Calculated properties

strontium cerium oxide in P3m1 (under biaxial strain of +1.6% in the (0001) plane) was studied in PBE, where its lowest Γ-point phonon frequency excluding acoustic modes (imaginary reported as negative) equals 105.1 1/cm, its ε_∞ (isotropic average) equals 5.815 and its long-wavelength refractive index n_∞ averaged over polarisation directions equals 2.411.
Within PBE, ZrPt3Si3Ge in Pm is found to have a near-Fermi-level density of states (DOS, window half-width ≈ 0.2 eV) of 0.474 states/eV per atom.
Within revTPSS, Al2NP in R3m is found to have a calculated band gap of 0.00 eV.
Within GFN1-xTB (tight binding), In5ScN6 in Pmm2 (remark: without LO-TO splitting) is found to have a highest-frequency Γ mode without LO–TO splitting of 613 1/cm.